Simulation summary

At the r²SCAN+rVV10 level, the etch step (*Si)2(*SiCl)Si• + CHF3(g) → (*Si)2(*SiCl)SiF + CHF2(g) (the dangling bond taking F from CHF3) on dimerized Si(100)-(2×1) with one terminal Si-Cl bond per dimer atom (1.18 nm² cell) shows a transition-state shift in the cell's outward dipole moment, referenced to the surface before the step of 0.34 e Å, a Hirshfeld (stockholder) charge of the reacting silicon atom in the activated complex of 0.09 e, a Hirshfeld (stockholder) charge of the reacting carbon atom in the activated complex of 0.25 e, a Hirshfeld (stockholder) charge of the reacting fluorine atom in the activated complex of -0.14 e and a Δμ per cell along the outward normal (final minus initial surface, any gaseous product removed) of -0.07 e Å. At the r²SCAN+rVV10 level, the etch step (*N)2(*NH)SiF + HF(g) → (*N)2SiF2···*NH2 (HF adding across the Si-N back bond (to *NH); biaxially strained by +2%) on β-Si$_{3}$N$_{4}$(0001) surface with 6.0 NH$_{2}$ groups and 6.0 NH groups per nm² (1.56 nm² cell) shows a change in the slab's outward dipole per simulation cell from the unreacted surface to the products before desorption of -0.14 e Å.